{"compound": "AgBS2", "space_group": "C2/c, #15", "method": "r2SCAN+rVV10", "formation energy [eV per atom]": -0.3}
{"compound": "Cu5O2(AsO4)2", "space_group": "P-1, #2", "method": "r²SCAN", "formation energy [eV per atom]": -1.0}